Si(CH₃)₂* dissociation into SiCH₃* and CH₃* on Ru(0001)
functional: optB88-vdW//rev-vdW-DF2
remark: the same calculation in rev-vdW-DF2 missed its lab check
activation barrier from the adsorbed reactant: 0.21 eV